First-principles data

perovskite-type SrZrO3 co-doped on the Zr sublattice with 1 Ga and 1 Ta per 8 formula units, lowest-energy configuration in the search, zero-stress geometry, symmetry P-1 by DFT-PBEsol (remark: not checked against measurements) => lowest zone-center optical phonon (40-atom cell, no LO-TO splitting) 67 cm-1, highest zone-center optical phonon (40-atom cell, no LO-TO splitting) 812 cm-1
amorphous In-Ga-Zn-O (In:Ga:Zn = 1:4:1), Ga atom (bonded to 5 O; 2.27 Å from the defect) at interstitial H (charge -1; as a hydroxyl; nearest metals Ga at 2.3 Å, Ga at 2.4 Å, Ga at 2.6 Å, Ga at 2.7 Å and Ga at 2.8 Å) by HSE06 on r²SCAN geometries (remark: such values missed their lab check; a learned potential made the glass; metals trap two of the electrons, and in HSE06 such forms are almost never as stable as charge +1; includes a lasting rearrangement of the glass) => quadrupole coupling C_Q of ⁷¹Ga -18.4 MHz